DFT results

HSE06 ΔSCF on r2SCAN+rVV10 geometries gives a Cl atom (in Cl3H2Hf2O3; bonded to Hf; accepting an H bond from O; one of 3 alike) of the adsorbed product of the step Hf-O-H* + HfCl4 → Hf-O-HfCl3* + HCl (earlier: HfCl4 binds at O-H and loses Cl as HCl, then H2O replaces the grafted group's Cl with OH, releasing HCl (three times)) on (101) face of alpha-cristobalite SiO2 carrying 4.9 hydroxyls per square nanometre as single silanols (coverage 0.61 per nm²) (remark: its lab check passed, but had no case like this; the product may have lower forms) a binding energy Eb of the chlorine 2p3/2 level with respect to the vacuum level of the surface without adsorbates (calibrated to one measured line) of 204.72 eV.
r2SCAN ΔSCF on r2SCAN+rVV10 geometries predicts that a Cl atom (in Cl2H2HfN; bonded to Hf; accepting an H bond from N; one of 2 alike) of the adsorbed product of the step N-HfCl3* + NH3 → N-HfCl2(NH2)* + HCl (earlier: HfCl4 binds at N-H and loses Cl as HCl) on β-Si3N4 (0001) facet functionalized with NH2 at 6.0/nm² and NH at 6.0/nm² (coverage 0.67 per nm²) (remark: its lab check passed, but had no case like this; the product may have lower forms) has a binding energy Eb of the chlorine 2p3/2 level with respect to the vacuum level of the surface without adsorbates (calibrated to one measured line) of 201.56 eV.